Calculated properties

Se₅₅Ge₄₅ glass | r2SCAN with HSE06's shift (remark: a learned potential made the glass; this method failed a lab check: Tauc gap, between like materials) | calculated optical gap E_opt from Tauc extrapolation: 1.141 eV
Y₂O₃-Ta₂O₅ glass (molar ratio 58:42) | r2SCAN with HSE06's shift (remark: a learned potential made the glass) | calculated optical gap E_opt from Tauc extrapolation: 5.056 eV | RI at 633 nm: 2.042
SiO₂-K₂O glass (molar ratio 85.1:14.9) | r2SCAN with HSE06's shift (remark: a learned potential made the glass) | calculated optical gap E_opt from Tauc extrapolation: 6.336 eV | RI at 633 nm: 1.478
amorphous Al78Ta22 oxide | r2SCAN with HSE06's shift (remark: a learned potential made the glass) | calculated optical gap E_opt from Tauc extrapolation: 5.120 eV | RI at 633 nm: 1.798
As₃₉Se₃₁Ge₃₀ glass | r2SCAN with HSE06's shift (remark: a learned potential made the glass; this method failed a lab check: Tauc gap, between like materials) | calculated optical gap E_opt from Tauc extrapolation: 0.864 eV
Sb₃₇Te₃₆Ge₂₇ glass | r2SCAN with HSE06's shift (remark: a learned potential made the glass; this method failed a lab check: Tauc gap, between like materials) | calculated optical gap E_opt from Tauc extrapolation: 0.347 eV
Se₄₀As₃₁Te₂₉ glass | r2SCAN with HSE06's shift (remark: a learned potential made the glass; this method failed a lab check: Tauc gap, between like materials) | calculated optical gap E_opt from Tauc extrapolation: 1.071 eV
SiO₂-Al₂O₃ glass (molar ratio 89.5:10.5) | r2SCAN with HSE06's shift (remark: a learned potential made the glass) | calculated optical gap E_opt from Tauc extrapolation: 7.013 eV | RI at 633 nm: 1.484
SiO₂-Al₂O₃ glass (molar ratio 70.1:29.9) | r2SCAN with HSE06's shift (remark: a learned potential made the glass) | calculated optical gap E_opt from Tauc extrapolation: 6.317 eV | RI at 633 nm: 1.548
Se₇₄As₂₆ glass | r2SCAN with HSE06's shift (remark: a learned potential made the glass; this method failed a lab check: Tauc gap, between like materials) | calculated optical gap E_opt from Tauc extrapolation: 1.553 eV
Al₀.₇Si₀.₃O₀.₈₄N₀.₅₄ glass | r2SCAN with HSE06's shift (remark: a learned potential made the glass) | calculated optical gap E_opt from Tauc extrapolation: 4.771 eV | RI at 633 nm: 1.810
Al₂O₃-Y₂O₃-HfO₂ glass (molar ratio 41.1:20.2:38.7) | r2SCAN with HSE06's shift (remark: a learned potential made the glass) | calculated optical gap E_opt from Tauc extrapolation: 5.833 eV | RI at 633 nm: 1.872
ZrO₂-SiO₂ glass (molar ratio 64:36) | r2SCAN with HSE06's shift (remark: a learned potential made the glass) | calculated optical gap E_opt from Tauc extrapolation: 5.356 eV | RI at 633 nm: 1.948
Sb₅₇Te₃₅In₈ glass | r2SCAN with HSE06's shift (remark: a learned potential made the glass; this method failed a lab check: Tauc gap, between like materials) | calculated optical gap E_opt from Tauc extrapolation: 0.251 eV
Se₆₅Ge₂₆Te₉ glass | r2SCAN with HSE06's shift (remark: a learned potential made the glass; this method failed a lab check: Tauc gap, between like materials) | calculated optical gap E_opt from Tauc extrapolation: 1.460 eV
SiO₂-HfO₂-Nb₂O₅-Ga₂O₃ glass (molar ratio 60.3:27.9:7.3:4.5) | r2SCAN with HSE06's shift (remark: a learned potential made the glass) | calculated optical gap E_opt from Tauc extrapolation: 4.615 eV | RI at 633 nm: 1.744
amorphous As19Ge10Se50Te21 | r2SCAN with HSE06's shift (remark: a learned potential made the glass; this method failed a lab check: Tauc gap, between like materials) | calculated optical gap E_opt from Tauc extrapolation: 1.205 eV
amorphous Zr56Si28Al11Hf5 oxide | r2SCAN with HSE06's shift (remark: a learned potential made the glass) | calculated optical gap E_opt from Tauc extrapolation: 5.270 eV | RI at 633 nm: 1.927
Al₀.₆₇Hf₀.₁₇La₀.₁₆O₀.₇₆N₀.₅₅ glass | r2SCAN with HSE06's shift (remark: a learned potential made the glass) | calculated optical gap E_opt from Tauc extrapolation: 3.970 eV | RI at 633 nm: 2.054
Al₂O₃-ZrO₂-P₂O₅-SrO glass (molar ratio 39.1:31.6:11.3:18) | r2SCAN with HSE06's shift (remark: a learned potential made the glass) | calculated optical gap E_opt from Tauc extrapolation: 5.730 eV | RI at 633 nm: 1.745
amorphous Si48Al40Ca12 oxynitride with 11% N | r2SCAN with HSE06's shift (remark: a learned potential made the glass) | calculated optical gap E_opt from Tauc extrapolation: 5.834 eV | RI at 633 nm: 1.633
Se₄₅Ge₃₇In₁₈ glass | r2SCAN with HSE06's shift (remark: a learned potential made the glass; this method failed a lab check: Tauc gap, between like materials) | calculated optical gap E_opt from Tauc extrapolation: 0.496 eV
Si₀.₆Y₀.₂₃Zr₀.₁₇O₁.₁₇N₀.₄₈ glass | r2SCAN with HSE06's shift (remark: a learned potential made the glass) | calculated optical gap E_opt from Tauc extrapolation: 4.236 eV | RI at 633 nm: 1.917
Al₂O₃-HfO₂ glass (molar ratio 73.9:26.1) | r2SCAN with HSE06's shift (remark: a learned potential made the glass) | calculated optical gap E_opt from Tauc extrapolation: 5.966 eV | RI at 633 nm: 1.770